| formula | symmetry | method | remark | formation energy [eV/atom] |
|---|---|---|---|---|
| La3Tl4Sn2 | C2/m | WC | doubtful: it includes the strain energy of another functional's geometry | -0.49 |
| TiCu2Al | P6_3/mmc | RPA@r2SCAN | - | -0.24 |
| BaPb6 | Cmcm | PET-OMAD-S (machine-learned potential) | - | -0.10 |
| NiCuZn2Se4 | I-42m | AM05 | doubtful: it includes the strain energy of another functional's geometry | -0.33 |
| Mg4TaAg5 | P4/mmm | PET-OMat-S (machine-learned potential) | - | -0.09 |
| FeSc2Si2 | Immm | SevenNet-0 (machine-learned potential) | - | -0.77 |
| Ta2MnOs | P4/mmm | SOGGA | - | -0.27 |
| YTlSeTe | P-6m2 | LDA | - | -1.18 |
| Hg2ZnSe3 | P-3m1 | rSCAN | doubtful: it includes the strain energy of another functional's geometry | -0.26 |
| Zn4SiGe3As8 | C2 | r2SCAN | - | -0.20 |
| LiAlSe2 (lithium aluminum selenide) | I-42d | r2SCAN | - | -1.28 |
| MgNb2Pt9 | P4/mmm | SevenNet-l3i5 (machine-learned potential) | - | -0.64 |